{"formula": "wurtzite AlN with Mg on 16.7% of the cation sites and Si on 16.7% of the cation sites", "case": "(0001) film at -2% biaxial strain, one quasi-random Al32Mg8Si8N48 cell", "xc": "LDA", "remark": "not checked against measurements", "longitudinal sound speed along c at open circuit [km/s]": 11.02}
{"formula": "gas-phase reaction In(NEtMe)3 + H2O → In(NEtMe)2(OH) + HNEtMe", "xc": "ωB97M-V//PBE0-D3(BJ)", "remark": "not checked against measurements", "reaction enthalpy at 298 K [kJ/mol]": -24.2, "Gibbs energy of reaction at 298 K and 1 bar [kJ/mol]": -36, "Gibbs energy of reaction at 500 K and 1 bar [kJ/mol]": -45, "Gibbs energy of reaction at 700 K and 1 bar [kJ/mol]": -55}
{"formula": "aqueous cleavage of the Ge-Si bond of GeH-Si at a corner of a ten-atom cage cut from silicon and capped with H, as on a (111) face, with Si elsewhere (a cluster model of SiGe) by F⁻", "case": "3 further explicit waters, etchant at 1 mol/L, direct path with no adduct", "xc": "PBE0-D3(BJ)/SMD//B3LYP-D4", "remark": "this method missed its lab check; ωB97M-V's barriers for Ge and SiGe are far above those from measured etch rates", "Gibbs energy barrier at 25 °C (largest rise from the reactants or any minimum reached first) [kJ/mol]": 177.6, "log10 of the Eyring rate per bond in s⁻¹ (25 °C, 1 mol/L of etchant)": -18.3}
{"formula": "Rh–Sb pair (neutral atoms, isolated)", "case": "lowest electronic state found, relative to the separate atoms", "xc": "scalar-relativistic ωB97M-V", "remark": "not checked against measurements", "interaction energy (0.35 Å apart) [eV]": 8785.9, "interaction energy (0.4 Å apart) [eV]": 6055.7, "interaction energy (0.45 Å apart) [eV]": 4371.8, "interaction energy (0.5 Å apart) [eV]": 3254.5, "interaction energy (0.6 Å apart) [eV]": 1857.3, "interaction energy (0.7 Å apart) [eV]": 1065.1}